inverse Heusler Fe2CoAl(110), film thickness 4.0 Å
functional: HSE06 hybrid DFT
remark: doubtful: it includes the strain energy of another functional's geometry
surface energy: 1.83 J/m2

La2AuP2O(110) (C2/m, no. 12), film thickness 8.0 Å
functional: vdW-DF-C09
remark: doubtful: it includes the strain energy of another functional's geometry
surface energy: 1.41 J/m2

Rb2VF2Br4(101) (I4/mmm, no. 139), film thickness 11.6 Å
functional: LDA+U
remark: doubtful: it includes the strain energy of another functional's geometry
surface energy: 0.10 J/m2

cobalt phosphosulfide (CoPS) (Pmn2_1, no. 31), (010) slab, film thickness 17.5 Å
functional: DFT (PBEsol)
surface energy: 1.74 J/m2

Zr2N2O(101) (I4/mmm, no. 139), film thickness 11.3 Å
functional: DFT-LDA
remark: doubtful: it includes the strain energy of another functional's geometry
surface energy: 1.17 J/m2

Co4PdNi (P3m1), (11-20) surface, 5.1 Å film
functional: HSE06 hybrid DFT
remark: doubtful: it includes the strain energy of another functional's geometry
surface energy: 1.66 J/m2

Rh2ZnSn4 (R-3m), (10-11) surface, 3.7 Å film
functional: PET-OMat-S (machine-learned potential)
surface energy: 0.74 J/m2

sodium thallium iodide (Na4TlI5) (Immm, no. 71), (010) slab, film thickness 6.6 Å
functional: PET-MAD-S 1.6+D3(BJ) (machine-learned potential)
surface energy: 0.17 J/m2

InGaSb2 (I-42d), (110) surface, 8.9 Å film
functional: WC
remark: doubtful: it includes the strain energy of another functional's geometry
surface energy: 0.51 J/m2

scandium gallium nitride (Sc6Ga2N) (Fm-3m, no. 225), (111) slab, film thickness 15.0 Å
functional: HSEsol
remark: doubtful: it includes the strain energy of another functional's geometry
surface energy: 1.38 J/m2

Zr6MoRh (I4/mmm), (100) surface, 11.6 Å film
functional: HISS
remark: doubtful: it includes the strain energy of another functional's geometry
surface energy: 1.74 J/m2

scandium sulfide (Sc2S) (P4/nmm, no. 129), (110) slab, film thickness 10.2 Å
functional: DFT (PBEsol)
surface energy: 0.90 J/m2